Calculated properties

| crystal | symmetry | theory | remark | result |
|---|---|---|---|---|
| Nb3Bi | Pm-3n | r2SCAN | - | Nb-site Vzz -0.44 ×10²¹ V/m²; asymmetry parameter of the electric field gradient at Nb 0.00; Nb NQCC (absolute value) 3.41 MHz; highest-frequency Nb NQR line 0.569 MHz; Bi-site Vzz 0.00 ×10²¹ V/m² |
| Ag2SbF8 | C2/m, No. 12 | r2SCAN+rVV10 | - | elastic stiffness C11 95.2 GPa; elastic stiffness C12 21.1 GPa; elastic stiffness C13 53.8 GPa; elastic stiffness C22 75.8 GPa; elastic stiffness C23 13.8 GPa; elastic stiffness C33 116 GPa |
| Ti2MnCu | Fm-3m, No. 225 | r2SCAN | - | ε1 at 633 nm -1.4; absorptive part ε2 of the complex permittivity for 633 nm light 20 |
| CaAl2SiO6 | C2/c, No. 15 | HSE06 | - | computed Eg (direct) 6.45 eV; bandgap calculated with spin–orbit coupling (SOC) 6.14 eV |
| Sr8InGa2 | Imm2, No. 44 | r2SCAN | - | Ga NQCC (absolute value) 14.5 MHz; highest-frequency Ga NQR line 7.56 MHz |
| LaRu2RhGa4 | R-3m, No. 166 | r2SCAN | - | number of electrons in occupied 4d states per Rh atom 8.4; normalized first moment of the occupied Rh 4d projected density of states about EF -2.78 eV; number of electrons in occupied 4s states per Ga atom 1.0; normalized first moment of the occupied Ga 4s projected density of states about EF -6.89 eV; number of electrons in occupied 4p states per Ga atom 2.0; normalized first moment of the occupied Ga 4p projected density of states about EF -3.37 eV |
| VPd4Al | P4/mmm, No. 123 | r2SCAN | - | electronic density of states at the Fermi level N(EF) 0.62 per eV per atom |
| LiTl2InF6 | Fm-3m | HSE06 | - | computed E_gap 5.14 eV |
| Heusler LuPd2In | - | r2SCAN | - | modulus of elasticity in shear 41.2 GPa; E-modulus 111 GPa; Poisson's ratio 0.35; ρ_calc 11.3 g cm⁻³; hydrostatic bulk modulus 124 GPa; A^U 0.78 |
| Na2NpMoO6 | P2_1/c, No. 14 | r2SCAN | - | net magnetization 0.00 μB per atom |
| NaPdF3 | P2_1/m, No. 11 | HSE06 | - | computed E_gap 2.83 eV |
| CaAgSF | P4/nmm, No. 129 | r2SCAN | - | ΔHf -2.21 eV per atom |
| Nb5Cr4Al | P4/mmm, No. 123 | r2SCAN | - | bulk modulus B0 179 GPa |
| YAu2Zn3 | P6/mmm, No. 191 | r2SCAN | - | elastic stiffness C11 171 GPa; elastic stiffness C12 81.0 GPa; elastic stiffness C13 76.7 GPa; elastic stiffness C33 207 GPa; elastic stiffness C44 44.4 GPa |
| La2Zn6In | P-3m1, No. 164 | r2SCAN | metallic, and in good metals electrons carry most of the heat | B/G ratio 3.19; longitudinal wave speed cL 3.67 km/s; sound velocity vT (shear mode) 1.73 km/s; mean sound velocity vm 1.94 km/s; Debye characteristic temperature 212 K; amorphous limit of the lattice thermal conductivity 0.53 W/(m·K) |
| LiLa2CuO2Te2 | P-4m2, No. 115 | r2SCAN | - | VB1–VB2 splitting 0.00 eV |
| CaBeB2O5 | P2_1/c, No. 14 | r2SCAN | - | electron effective mass along b 0.74 mₑ; electron effective mass at 13° from the a axis 1.0 mₑ; electron mass 13° off the ab-plane normal 1.3 mₑ |
| YPd4CuSn2 | R-3m | r2SCAN | - | ε1 at 633 nm -5.4; absorptive part ε2 of the complex permittivity for 633 nm light 9.5 |
| RbCo(SO4)2 | P-1 | r2SCAN+U | - | S–O nearest-neighbor distance 1.45 Å; Co–O nearest-neighbor distance 1.93 Å; Rb–O nearest-neighbor distance 2.96 Å |
| TlCoOsO6 | P312 | r2SCAN+U | - | site-projected magnetic moment of Os 0.46 μ_B; site-projected magnetic moment of O 0.04 μ_B |
| C6H14ClNO6 | P2_1, No. 4 | r2SCAN+rVV10 | - | hull distance 428 meV/atom; cohesive energy (E_coh) 4.02 eV per atom; ρ_calc 1.59 g cm⁻³ |
| SrSn3Se4 | Pm, No. 6 | r2SCAN+rVV10 | - | B/G ratio 1.70; longitudinal wave speed cL 3.23 km/s; sound velocity vT (shear mode) 1.86 km/s; mean sound velocity vm 2.06 km/s; Debye characteristic temperature 203 K; amorphous limit of the lattice thermal conductivity 0.42 W/(m·K) |
| BaSr2Y2Cu2PtO10 | Cm, No. 8 | r2SCAN+U | - | number of electrons in occupied 5p states per Ba atom 5.9; mean energy of the filled barium 5p states measured from the valence band edge -11.32 eV; number of electrons in occupied 4d states per Y atom 1.3; mean energy of the filled yttrium 4d states measured from the valence band edge -2.85 eV; number of electrons in occupied 3d states per Cu atom 9.2; mean energy of the filled copper 3d states measured from the valence band edge -3.81 eV |
| Zr12Zn3Al | P4/mmm, No. 123 | r2SCAN | - | mean Zr Bader volume 19.7 Å^3; mean Zn Bader volume 23.0 Å^3; mean Al Bader volume 24.1 Å^3 |
| marrite (AgPbAsS3) | - | r2SCAN | - | VB1–VB2 splitting 0.00 eV |
| CaCu5Al7 | Imm2 | r2SCAN | - | average QTAIM charge of Ca 1.27 e; average QTAIM charge of Cu -1.24 e; average QTAIM charge of Al 0.71 e |
| Sr2MgSe3 | Pnma | r2SCAN+rVV10 shifted to the HSE06 gap | - | n(0) 2.23; electronic part of the relative permittivity (εel) 4.97; index of refraction at 589 nm 2.33; long-wavelength Δn 0.019; optical anisotropy Δn (589 nm) 0.026; V-number 16 |
| Mg5Rh6In | Immm, No. 71 | r2SCAN | - | elastic stiffness C11 237 GPa; elastic stiffness C12 100 GPa; elastic stiffness C13 69.5 GPa; elastic stiffness C22 207 GPa; elastic stiffness C23 100 GPa; elastic stiffness C33 235 GPa |
| CuCo5S8 | F-43m | r2SCAN | - | σ_abs/V for a small spherical nanoparticle in water at λ = 400–700 nm 14 μm²/μm³; σ_abs/V for a small spherical nanoparticle in water at λ = 700–1350 nm 6.1 μm²/μm³ |
| MnAu3 | P4/mmm, No. 123 | r2SCAN | - | Mn–Au nearest-neighbor distance 2.80 Å; Au–Au nearest-neighbor distance 2.81 Å |
| Cu3SnO4 | I-42m, No. 121 | r2SCAN+U | - | Sn–O nearest-neighbor distance 1.97 Å; Cu–O nearest-neighbor distance 2.00 Å |
| Ba3Mg2Bi4 | C2/m, No. 12 | HSE06 | - | bandgap calculated with spin–orbit coupling (SOC) 0.00 eV |